r2SCAN molecular dynamics run on clean m-HfO2(-111), recoil ejection of Hf from the surface, 17.38 eV primary knock-on atom Hf, 0.91 Å deeper than the outermost atom, 6 Hf–O bonds to the slab, directed along the normal toward vacuum, 1.31 nm² cell, 0 K, one simulation finished: maximum force opposing ejection of the Hf atom = 6.51 eV/Å, outward normal displacement of Hf at peak force = 1.02 Å, ejection angle from the surface normal as the HfO2 clears the surface = 17 deg, tangential translational energy of the HfO2 fragment as it breaks free of the surface = 0.08 eV, rotational and vibrational kinetic energy of HfO2 on leaving the surface = 0.65 eV, slab kinetic energy as HfO2 clears the surface = 2.04 eV